Simulation summary

Fe2SiO4 (space group Pnma), at 300 K by r²SCAN+U -> frequency below which heat is carried (50%) 75 cm-1, frequency below which heat is carried (90%) 214 cm-1
trigonal Li3TbBi2 (space group P-3m1), conduction electrons by DFT-HSE06 -> highest power factor over relaxation time (with a coefficient of at least 100 microvolt per K, 300 K) 11 ×10¹⁰ W/(m K² s), highest power factor over relaxation time (with a coefficient of at least 100 microvolt per K, 600 K) 43 ×10¹⁰ W/(m K² s)
monoclinic Sr2ZnBiAs (space group P2_1/m), absolute temperature 300 K by r²SCAN+rVV10 -> lattice thermal conductivity (a) 0.99 W/(m K), lattice thermal conductivity (b) 2.4 W/(m K), lattice thermal conductivity (c) 0.90 W/(m K)
ZnSnAs2 (space group R3m), at 600 K by r²SCAN+rVV10 -> lattice thermal conductivity (a) 7.7 W/(m K), lattice thermal conductivity (b) 7.7 W/(m K), lattice thermal conductivity (c) 4.5 W/(m K)
half-Heusler LiAlSi, p-type carriers by HSE06+SOC -> Seebeck coefficient at 300 K (doping 1e+18 per cm³) 497 μV/K, Seebeck coefficient at 300 K (doping 1e+19 per cm³) 302 μV/K, Seebeck coefficient at 300 K (doping 1e+20 per cm³) 127 μV/K, Seebeck coefficient at 300 K (doping 1e+21 per cm³) 30 μV/K
monoclinic BiAl(BO3)2 (space group C2) by DFT-r2SCAN (remark: signs depend on the cell's orientation) -> Pockels coefficient (r61) -3.47 pm/V, Pockels coefficient (r63) 2.33 pm/V, Pockels coefficient (r41) 2.22 pm/V, Pockels coefficient (r12) -2.17 pm/V, Pockels coefficient (r22) -1.86 pm/V, Pockels coefficient (r43) -1.64 pm/V
Sr2CdWO6 (space group P21/c), holes by HSE06+SOC -> highest power factor over relaxation time (300 K) 23 ×10¹⁰ W/(m K² s), highest power factor over relaxation time (600 K) 29 ×10¹⁰ W/(m K² s), highest power factor over relaxation time (900 K) 29 ×10¹⁰ W/(m K² s)
triclinic lithium metatantalate (space group P-1), p-type carriers by r²SCAN+SOC -> Seebeck coefficient at 900 K (doping 1e+18 per cm³) 832 μV/K, Seebeck coefficient at 900 K (doping 1e+19 per cm³) 634 μV/K, Seebeck coefficient at 900 K (doping 1e+20 per cm³) 436 μV/K, Seebeck coefficient at 900 K (doping 1e+21 per cm³) 240 μV/K
ZnPtF6 (space group P-31c) by DFT-r2SCAN -> rms displacement along one axis at 0 K (Zn) 0.042 Å, rms displacement along one axis at 0 K (Pt) 0.029 Å, rms displacement along one axis at 0 K (F) 0.061 Å
rhombohedral K4MnBr6 (space group R-3c) by r²SCAN+U+rVV10 -> mean phonon frequency (K) 106 cm-1, mean phonon frequency (Mn) 139 cm-1, mean phonon frequency (Br) 89 cm-1
Cr2TiS4 (space group C2/m) by DFT-PBEsol -> electron phonon coupling lambda (carriers by spin, minority) 0.30, transport electron phonon coupling (carriers by spin, minority) 0.33
filled skutterudite CeOs4P12 by DFT-r2SCAN -> rms displacement along one axis at 0 K (Ce) 0.038 Å, rms displacement along one axis at 0 K (Os) 0.024 Å, rms displacement along one axis at 0 K (P) 0.042 Å